amorphous ZrO2 on amorphous Al2O3, O atom (bonded to 1 Al at 1.86 Å and 2 Zr at 2.09 to 2.14 Å; 2.3 Å from the defect's centre; 0.1 Å into the amorphous ZrO2 from the interface) at an O vacancy (charge +2; 1.8 Å into the amorphous ZrO2 from the interface) in a stack
functional: HSE
remark: one small model of the interface; includes a wider rearrangement of the stack
IAO partial charge on O in the ground state: -0.84 e

amorphous HfO2 on amorphous In3GaZn2O8, O atom (bonded to 3 Hf at 2.00 to 2.22 Å; 2.8 Å from the defect's centre; 1.9 Å into the amorphous HfO2 from the interface) at an O vacancy (charge 0; 0.7 Å into the amorphous In3GaZn2O8 from the interface) in a stack
functional: HSE
remark: one small model of the interface
IAO partial charge on O in the ground state: -0.76 e

amorphous Al2O3 on amorphous SiO2, O atom (bonded to 2 Al at 1.68 to 1.74 Å with an angle of 125°; 2.1 Å from the defect's centre; 1.7 Å into the amorphous Al2O3 from the interface) at an O vacancy (charge +2; 0.5 Å into the amorphous Al2O3 from the interface) in a stack
functional: HSE
remark: one small model of the interface; includes a wider rearrangement of the stack
IAO partial charge on O in the ground state: -0.94 e

amorphous Al<sub>2</sub>O<sub>3</sub>/amorphous InGaZnO<sub>4</sub> heterostructure, O atom (bonded to 3 Al at 1.77 to 1.98 Å; 2.1 Å from the defect's centre; 4.7 Å into the amorphous Al2O3 from the interface) at an O vacancy (charge +2; 4.3 Å into the amorphous Al2O3 from the interface) in a stack
functional: HSE
remark: one small model of the interface; includes a wider rearrangement of the stack
IAO partial charge on O in the ground state: -0.89 e

Al<sub>2</sub>O<sub>3</sub>/cation-terminated In<sub>0.5</sub>Ga<sub>0.5</sub>As(001), O atom (bonded to 3 Al at 1.77 to 1.80 Å; 2.2 Å from the defect's centre; 2.7 Å into the amorphous Al2O3 from the interface) at an O vacancy (charge +2; 1.7 Å into the amorphous Al2O3 from the interface) in a stack
functional: HSE
remark: one small model of the interface; the alloy is an ordered stand-in
IAO partial charge on O in the ground state: -0.90 e

HfO2/SiO2 on Si(001), O atom (bonded to 1 Si at 1.58 Å and 1 Hf at 2.02 Å with an angle of 128°; 2.2 Å from the defect's centre; 0.6 Å into the amorphous HfO2 from the SiO2/HfO2 interface nearest the channel's upper face) at an O vacancy (charge +1; spin moment 1 μB; 2.7 Å into the amorphous HfO2 from the SiO2/HfO2 interface nearest the channel's upper face) in a stack
functional: HSE
remark: one small model of the interface
IAO partial charge on O in the ground state: -0.86 e

amorphous Al2O3 on amorphous In3GaZn2O8, O atom (bonded to 1 W at 1.77 Å and 1 Zn at 2.22 Å with an angle of 101°; bonded to the added W; 6.4 Å into the amorphous In3GaZn2O8 from the other interface) at W on In's site with added H (charge +4; 7.1 Å into the amorphous In3GaZn2O8 from the interface) in a stack
functional: HSE
remark: one small model of the interface; includes a wider rearrangement of the stack
IAO partial charge on O in the ground state: -0.70 e

amorphous Al<sub>2</sub>O<sub>3</sub>/amorphous InGaZn<sub>4</sub>O<sub>7</sub> heterostructure, O atom (bonded to 2 Al at 1.74 to 1.76 Å and 1 Zn at 1.93 Å; bonded to the added Zn; 3.1 Å into the amorphous Al2O3 from the interface) at Zn on Al's site (charge -1; 2.1 Å into the amorphous Al2O3 from the interface) in a stack
functional: HSE
remark: one small model of the interface
IAO partial charge on O in the ground state: -1.00 e